Calculated properties

Q: What does r²SCAN give for Zn2PdIr2MgY3 [Amm2]?
A: The Fermi-level density of states is 0.63 per eV per atom.

Q: What does r²SCAN give for WGe2 [Pnma]?
A: The unscreened free-carrier plasma energy ħω_p is 1.67 eV, the smallest principal value of unscreened ħω_p is 1.52 eV, the lowest plasmon frequency is 20.50 eV, the solar absorptance at zero transmittance is 55 %, the fraction of daylight transmitted by a 10-nm-thick film is 24 % and the width of the hyperbolic region is 0.00 eV.

Task: estimate the r²SCAN result for MgHfPt4Si2 [Amm2].
Answer: average Bader charge of Mg 1.67 e, average Bader charge of Hf 1.92 e, average Bader charge of Pt -1.35 e and average Bader charge of Si 0.90 e

Q: What does r²SCAN+rVV10 shifted to the HSE06 gap give for RbSb [P212121]?
A: The computed optical absorption onset relative to E_g is 0.03 eV, the threshold energy for direct absorption of 10 per micrometer is 1.92 eV, the direct optical absorption coefficient α at λ = 589 nm is 13 per μm and the maximum theoretical PV efficiency for a 0.5-micrometer-thick absorber (direct absorption only) is 31.7 %.